Compound & Symmetry & Theory & E_f [eV atom⁻¹] \\
\hline
YFe2O4 & P2/c & DFT-r2SCAN & -2.28 \\
Hf6CoSi3 & Immm & DFT-r2SCAN & -0.63 \\